{"compound": "the reaction WCl5* + H* → WCl4* + HCl* on W(110)", "method": "rev-vdW-DF2", "remark": "this method puts whole depositions too far uphill", "reaction energy (each species adsorbed separately) [eV]": 1.51}